Calculated properties

Compound & Symmetry & Case & Functional & Remark & Result \\
\hline
gas-phase ion-pair formation e⁻ + SnH2(NMe2) → SnH2⁻ + NMe2⁺ (rearranged) + e⁻ & - & - & B2GP-PLYP-D3(BJ)//ωB97X-D3(BJ) & not checked against measurements & thermochemical threshold energy at 0 K 6.25 eV \\
tetragonal O$_3$SrTi & - & $\mathrm{Tc_{Ti}}$ defect, charge +2, spin 1/2, about C1 symmetry, nucleus: O with 1 Tc at 1.82 Å, 1 Ti at 2.21 Å and 2 Sr at 2.73 Å, 1.82 Å from the atom with the most spin & r²SCAN on HSE06 geometries & some of the distortion may be the host's own; in a test radical the isotropic part was over 25% off the all-electron value & isotropic ¹⁷O hyperfine coupling a 3.26 MHz; axial ¹⁷O hyperfine coupling b (A∥ = a + 2b) -2.15 MHz \\
ZnO:Ti (P6₃mc) with [Ti] = 5.9×10²⁰ cm⁻³ (1.39% of Zn sites) & - & periodic neutral impurities, r2SCAN lattice of the undoped host, spin-orbit coupling neglected & LAK on r²SCAN geometries & not checked against measurements & number of free electrons per dopant 2 \\
NTa & #187 & diffusion of interstitial chlorine, Cl on the N site with that atom kicked out in the ground state, along the fastest diffusion direction, [001], at 1 bar Cl$_2$, assuming a dilute solution and no compound formation & r²SCAN + harmonic transition-state theory & not checked against measurements; the small cell strains the interstitial, raising its energy; the small cell strains the saddle, raising its energy; a lower path may have been missed; reaching this path from the most stable site may cost more & log10 of the permeability in atoms/(m s) (100 °C) -162.5; log10 of the permeability in atoms/(m s) (400 °C) -82.3; log10 of the permeability in atoms/(m s) (800 °C) -45.1 \\
Q³ α-cristobalite SiO$_2$(101) surface (4.9 SiOH nm⁻²) & - & band of the bend of OH bonded to Al and Si (one mode per cell) at the reacting site after the step O-SiMe3* + AlCl3 → O-AlCl2* + SiMe3Cl (earlier: SiMe3(NMe2) binds at O-H and loses NMe2 as HNMe2), simulation cell of 1.6 nm² & PBEsol & not checked against measurements; the product may have lower forms; rough, from few k-points & infrared intensity (per cell, summed over both in-plane directions) 120 km/mol \\
*H$_2$O$_2$ → *OOH + *H on CO*-precovered Mo(110), 12.5 CO* nm⁻² & - & A = 1.12 nm² & rev-vdW-DF2 & this method missed its lab check on clean surfaces' barriers; the barrier may be far too high, as the path may not begin at the reactant's lowest pose; any barrier to entering the layer is left out; only an estimate, as no saddle converged; a reactant or product has no intact minimum & energy of the transition state relative to the gas-phase reactant 0.04 eV \\
diamond cubic Si & Fd-3m & Zn on Si's site next to interstitial Cr, charge 0, spin 2, about Cs symmetry, nucleus: Cr with 1 Zn at 2.45 Å and 9 Si at 2.54 to 2.84 Å, part of the defect and with the most spin & r²SCAN on HSE06 geometries & transition-metal guests' couplings missed their lab check; the orbital term is left out, and may be large; in a test radical the isotropic part was over 25% off the all-electron value & isotropic ⁵³Cr hyperfine coupling a 4.33 MHz; axial ⁵³Cr hyperfine coupling b (A∥ = a + 2b) -2.27 MHz \\
ZrSiO4 & I41/amd & F on O's site, charge 0, spin 1/2, about Cs symmetry, nucleus: O with 1 Si at 1.62 Å and 2 Zr at 2.12 to 2.19 Å, 2.12 Å from the atom with the most spin & r²SCAN on HSE06 geometries & this charge is never the stable one; in a test radical the isotropic part was over 25% off the all-electron value & isotropic ¹⁷O hyperfine coupling a 0.08 MHz; axial ¹⁷O hyperfine coupling b (A∥ = a + 2b) -1.49 MHz \\
gaseous CHF2CF2CH2F & - & name: 1,1,2,2,3-pentafluoropropane & binary-encounter-Bethe (BEB) theory on G0W0 levels//ωB97X-D3(BJ) & not checked against measurements & electron-impact ionization rate coefficient (Maxwellian electrons, kT = 2 eV) 3.2e-17 m³/s; electron-impact ionization rate coefficient (Maxwellian electrons, kT = 3 eV) 5.1e-16 m³/s; electron-impact ionization rate coefficient (Maxwellian electrons, kT = 5 eV) 5.8e-15 m³/s; electron-impact ionization rate coefficient (Maxwellian electrons, kT = 10 eV) 4.7e-14 m³/s \\
anatase polymorph of TiO$_2$ with 3 V and 1 Li incorporated substitutionally at Ti sites for every 16 formula units & - & stress-free, lowest-energy arrangement identified & r²SCAN+rVV10 & this method missed its lab check; these methods wrongly put other TiO2 phases below rutile & energy relative to the rutile phase -2.9 meV per formula unit \\
bare rutile TiO2(110) & - & Cl atom (in Cl3Si; bonded to Si, and to Ti of the surface; Cl-Si 2.18 Å, Cl-surface Ti 2.66 Å) of the adsorbed product of the step Si2Cl6 → SiCl3* + SiCl3* (SiCl3 = trichlorosilyl), coverage 0.87 per nm² & r²SCAN+rVV10 & the product may have lower forms & height above the adsorbate-free surface's top heavy atom 1.3 Å \\
Si$_{30}$C$_{10}$O$_{55}$H$_{30}$ supercell representing OSG (SiCOH) with 1 terminal methyl per 3 Si & - & reaction Si-CH3 + CH3OH → Si-OCH3 + CH4 of one molecule with one Si-CH3 bond, for the bond that gave the lowest TS in the search & rev-vdW-DF2 on r²SCAN+rVV10 geometries & barely checked against measurements; the glass is a bond-switching model; probably about 0.2 eV too low, to judge by coupled cluster on molecules & activation barrier (from the molecule's lowest state beside the bond) 1.77 eV \\
reaction of GeH$_3$NH$_2$ with NH$_3$ to form GeH$_2$(NH$_2$)$_2$ and H$_2$ in the gas phase & - & - & transition-state theory with Eckart tunneling on PBE0-D3(BJ)//ωB97X-D3(BJ) & the same calculation in ωB97M-V missed its lab check on rates & log10 of the rate constant in cm³ molecule⁻¹ s⁻¹ (100 °C, high-pressure limit) -36.7; log10 of the rate constant in cm³ molecule⁻¹ s⁻¹ (200 °C, high-pressure limit) -31.9; log10 of the rate constant in cm³ molecule⁻¹ s⁻¹ (300 °C, high-pressure limit) -28.7; log10 of the rate constant in cm³ molecule⁻¹ s⁻¹ (400 °C, high-pressure limit) -26.4 \\
amorphous In-Ga-Zn oxide (In:Ga:Zn = 1:1:2) & - & Zn atom (neighbours O at 1.83, 1.90 and 1.92 Å; nearest metal Zn at 2.84 Å; 2.75 Å from the defect) at an O vacancy (charge +2; the missing O was bonded to 2 In and 2 Zn; nearest metals Zn at 1.8 Å, In at 2.3 Å, In at 2.3 Å, Zn at 2.8 Å and Ga at 3.3 Å) & r²SCAN ΔSCF & not checked against measurements; a learned potential made the glass; without the cell's charged background, about 0.2 eV higher per unit of positive charge & core-level Zn 2p binding-energy shift (relative to its element's mean in the defect-free film) 0.75 eV \\
O$_2$Zr & #29 & polar o-phase (b < c < a setting), (001)[010] shear, remaining stresses relaxed & HSE06 on r²SCAN geometries & the same calculation in r2SCAN missed its lab check & ideal shear strength (estimated at r2SCAN's peak strain) 7.57 GPa \\
wurtzite AlN & - & $\mathrm{Ge_{Al}}$–$\mathrm{V_{N}}$ center, charge +1, spin 1/2, about Cs symmetry, nucleus: Al with 3 N at 1.86 to 1.87 Å, 3.14 Å from the atom with the most spin & HSE06 & - & quadrupole coupling eQVzz/h of ²⁷Al 18.1 MHz; field-gradient asymmetry η 0.14; net spin on the atom (in its Voronoi cell) 0.116 electrons; net s spin on the atom (in its PAW sphere) 0.008 electrons; net p spin on the atom (in its PAW sphere) 0.018 electrons; net d spin on the atom (in its PAW sphere) 0.006 electrons \\